crystal  symmetry  theory  remark  energy relative to the composition-weighted average of PbSe and PbTe in their Fm3̄m forms [meV per atom]
Pb4Te3Se  Pm-3m  GGA-PBEsol  doubtful: the cell and its end members may not have kept one structure  23.02